Calculated properties

DFT (r2SCAN) predicts that the (010) surface of LaBi2Sb2 (Cmcm) (13.7 Å film) (remark: doubtful: it includes the strain energy of another functional's geometry) has an E$_{surf}$ of 0.29 J m-2.
PBEsol+SOC predicts that the (1 0 0) surface of orthorhombic MnB (Cmcm, #63) (t$_{film}$ = 8.7 Å) (remark: doubtful: it includes the strain energy of another functional's geometry) has an E$_{surf}$ of 4.02 J m-2.
hybrid DFT (HSE06) predicts that the (1 0 0) surface of orthorhombic Ge$_9$C (Imm2, #44) (t$_{film}$ = 3.8 Å) (remark: doubtful: it includes the strain energy of another functional's geometry) has an E$_{surf}$ of 0.77 J m-2.
mBEEF predicts that the (1 1 0) surface of tetragonal MgNbZn$_2$ (P4/mmm, #123) (t$_{film}$ = 4.1 Å) (remark: doubtful: it includes the strain energy of another functional's geometry) has an E$_{surf}$ of 1.30 J m-2.
hybrid DFT (HSE06) gives the (1 1 0) surface of tetragonal Sc$_3$Ir$_2$Sn (P4/mmm, #123) (t$_{film}$ = 8.8 Å) (remark: doubtful: it includes the strain energy of another functional's geometry) an E$_{surf}$ of 1.54 J m-2.
SevenNet-0 (machine-learned potential) gives the (1 1 0) surface of cubic ScNi$_2$Sb (Fm$\bar{3}$m, #225) (t$_{film}$ = 8.7 Å) an E$_{surf}$ of 0.44 J m-2.
hybrid DFT (HSE06) predicts that the (1 0 0) surface of tetragonal Rh$_3$Pt (I4/mmm, #139) (t$_{film}$ = 3.8 Å) (remark: doubtful: it includes the strain energy of another functional's geometry) has an E$_{surf}$ of 2.53 J m-2.
vdW-DF-C09 gives the (1 0 1) surface of tetragonal Sr$_2$La$_4$Sn$_3$O$_2$ (I4/mmm, #139) (t$_{film}$ = 14.5 Å) (remark: doubtful: it includes the strain energy of another functional's geometry) an E$_{surf}$ of 0.97 J m-2.
DFT (PBEsol) predicts that the (10$\bar{1}$1) surface of α2-Ti$_3$Al (t$_{film}$ = 6.7 Å) has an E$_{surf}$ of 2.27 J m-2.
EAM (force field) predicts that the (0 0 1) surface of tetragonal Ti$_8$Al (I4/mmm, #139) (t$_{film}$ = 7.9 Å) has an E$_{surf}$ of 1.32 J m-2.
DFT (r2SCAN) gives the (1 1 0) surface of cubic MgNbOsGa (F$\bar{4}$3m, #216) (t$_{film}$ = 19.9 Å) an E$_{surf}$ of 2.00 J m-2.
r2SCAN+D3(BJ)-ATM predicts that the (1 0 0) surface of monoclinic Ba$_2$OHI (C2/m, #12) (t$_{film}$ = 6.1 Å) has an E$_{surf}$ of 0.40 J m-2.
SevenNet-0 (machine-learned potential) predicts that the (010) surface of Ca6PdAu5 (Cmmm) (7.5 Å film) has an E$_{surf}$ of 0.44 J m-2.
LDA (VWN) gives the (0 0 1) surface of tetragonal Ga$_2$Al (P4/mmm, #123) (t$_{film}$ = 12.2 Å) (remark: doubtful: it includes the strain energy of another functional's geometry) an E$_{surf}$ of 0.67 J m-2.
hybrid DFT (HSE06) gives the (1 1 0) surface of monoclinic La$_8$AgCu$_2$ (C2/m, #12) (t$_{film}$ = 14.8 Å) (remark: doubtful: it includes the strain energy of another functional's geometry) an E$_{surf}$ of 0.89 J m-2.
PET-OMat-S (machine-learned potential) predicts that the (1 1 0) surface of cubic MgHfZn$_2$ (Fm$\bar{3}$m, #225) (t$_{film}$ = 9.1 Å) has an E$_{surf}$ of 1.10 J m-2.
hybrid DFT (HSE06) predicts that the (1 0 0) surface of tetragonal Ti$_2$NbAl$_5$ (I4/mmm, #139) (t$_{film}$ = 3.9 Å) (remark: doubtful: it includes the strain energy of another functional's geometry) has an E$_{surf}$ of 1.92 J m-2.
DFT (PBEsol) gives the (0 0 1) surface of orthorhombic GaAl$_2$PAs$_2$ (Immm, #71) (t$_{film}$ = 17.0 Å) an E$_{surf}$ of 0.81 J m-2.
WC gives the (010) surface of Ag2AuGaF6 (C2/m) (8.5 Å film) (remark: doubtful: it includes the strain energy of another functional's geometry) an E$_{surf}$ of 0.28 J m-2.
DFT (r2SCAN) gives the (0001) surface of rhombohedral Y$_2$Se$_3$ (R$\bar{3}$c, #167) (t$_{film}$ = 9.6 Å) an E$_{surf}$ of 0.21 J m-2.
r2SCAN+rVV10 predicts that the (0 0 1) surface of monoclinic Y$_2$NiF$_8$ (C2/m, #12) (t$_{film}$ = 8.6 Å) has an E$_{surf}$ of 0.92 J m-2.
DFT (PBEsol) gives the (100) surface of Au2AgIn (I-4m2) (6.1 Å film) an E$_{surf}$ of 1.05 J m-2.
hybrid DFT (HSE06) gives the (1 0 0) surface of orthorhombic Pt$_5$Cu$_2$Ga (Pbam, #55) (t$_{film}$ = 5.4 Å) (remark: doubtful: it includes the strain energy of another functional's geometry) an E$_{surf}$ of 1.94 J m-2.
hybrid DFT (HSE06) predicts that the (11$\bar{2}$0) surface of rhombohedral BaBiO$_3$ (R$\bar{3}$, #148) (t$_{film}$ = 6.2 Å) has an E$_{surf}$ of 0.59 J m-2.